crystal & symmetry & system & functional & remark & result \\
\hline
tetragonal FePt$_{2}$ & I4$_{1}$/amd, No. 141 & spins ferromagnetic & HSE12s & doubtful: the run may have ended in a false, metastable or unconverged electronic or spin state & average DOS within approximately ±0.4 eV of the Fermi level 0.374 states/eV per atom; degree of spin polarisation around E$_{F}$ -9.77 % \\
triclinic NbPtS$_{2}$SeTe & P1, No. 1 & - & r2SCAN+D3(BJ) & - & average DOS within approximately ±0.4 eV of the Fermi level 0.496 states/eV per atom; energy relative to the P1 ordering with 80% unlike pairs 22.08 meV/atom \\
hexagonal N$_{2}$Sc$_{3}$Y & P6$_{3}$/mmc, No. 194 & +2.4% biaxial strain in the (0001) plane, other dimensions held & SCAN+rVV10 & - & average DOS within approximately ±0.4 eV of the Fermi level 0.775 states/eV per atom \\
monoclinic Si$_{4}$Ta$_{3}$Ti$_{2}$ & P2$_{1}$/c, No. 14 & - & DFT-r2SCAN & - & average DOS within approximately ±0.4 eV of the Fermi level 0.402 states/eV per atom \\